Simulation summary

amorphous InGaZnO4 generated with a cooling rate of 270 K/ps, O atom (bonded to 1 In and 2 Ga; 3.44 Å from the defect) at an O vacancy holding one H (charge +1; as H on metal; the missing O was bonded to 1 Ga and 3 Zn; nearest metals Ga at 1.8 Å, Zn at 2.1 Å, Zn at 2.3 Å, Zn at 2.8 Å and Zn at 2.9 Å)
functional: LAK on r2SCAN geometries
remark: such values missed their lab check; a learned potential made the glass
¹⁷O quadrupole coupling C_Q (eQV_zz/h): 4.22 MHz

a-In–Ga–Zn–O with cation ratio In:Ga:Zn = 1:1:2, O atom (bonded to 2 In and 2 Zn at 1.94 to 2.13 Å), quenched, defect-free, sample ID 6
functional: LAK on r2SCAN geometries
remark: such values missed their lab check; a learned potential made the glass
¹⁷O quadrupole coupling C_Q (eQV_zz/h): 1.98 MHz

a-In–Ga–Zn–O with cation ratio In:Ga:Zn = 4:2:3, O atom (bonded to 3 In at 2.12 to 2.21 Å), quenched, defect-free, sample ID 6
functional: r2SCAN with semicore states
remark: such values missed their lab check; a learned potential made the glass
¹⁷O quadrupole coupling C_Q (eQV_zz/h): 4.09 MHz

a-In–Ga–Zn–O with cation ratio In:Ga:Zn = 2:1:1, O atom (bonded to 1 In, 1 Ga and 2 Zn; 2.83 Å from the defect) at an O vacancy (charge 0; the missing O was bonded to 2 In and 2 Zn; nearest metals Zn at 1.6 Å, In at 1.9 Å, In at 2.2 Å, Zn at 2.4 Å and In at 3.5 Å)
functional: LAK on r2SCAN geometries
remark: such values missed their lab check; a learned potential made the glass
¹⁷O quadrupole coupling C_Q (eQV_zz/h): 2.69 MHz

a-In–Ga–Zn–O with cation ratio In:Ga:Zn = 10:1:1, O atom (bonded to 2 In and 1 Zn at 1.93 to 2.08 Å), quenched, defect-free, sample ID 4
functional: HSE06 on r2SCAN geometries
remark: such values missed their lab check; a learned potential made the glass
¹⁷O quadrupole coupling C_Q (eQV_zz/h): 5.08 MHz

a-In–Ga–Zn–O with cation ratio In:Ga:Zn = 3:1:1, O atom (bonded to 4 In; 3.97 Å from the defect) at interstitial H (charge -1; as a hydroxyl; nearest metals In at 2.5 Å, Zn at 2.7 Å, In at 2.7 Å, In at 2.8 Å and In at 3.1 Å)
functional: LAK on r2SCAN geometries
remark: such values missed their lab check; a learned potential made the glass; it may ionize in a larger cell; metals trap two of the electrons, and in HSE06 such forms are almost never as stable as charge +1; includes a lasting rearrangement of the glass
¹⁷O quadrupole coupling C_Q (eQV_zz/h): 3.09 MHz

a-In–Ga–Zn–O with cation ratio In:Ga:Zn = 1:1:4, O atom (bonded to 2 In and 1 Zn at 1.94 to 2.13 Å), quenched, defect-free, sample ID 4
functional: DFT-r2SCAN
remark: such values missed their lab check; a learned potential made the glass
¹⁷O quadrupole coupling C_Q (eQV_zz/h): 4.57 MHz
asymmetry parameter η of the electric field gradient tensor: 0.14